r2SCAN+U gives Fe3Al5O12 (C2/m) an effective electron mass in the b direction of 9.3 m_0.

r²SCAN gives Y2MnS4 (Fd-3m) a calculated direct gap E_g^dir of 1.88 eV.